First-principles data

cyclo[C(CH2CH3)CH2CH2CH2CH2]* + * → cyclo[C(CH2CH3)CH2CH2CH2CH]* + H* over Mo(110)
functional: rev-vdW-DF2
remark: not checked against measurements
reaction energy (each species adsorbed separately): -0.83 eV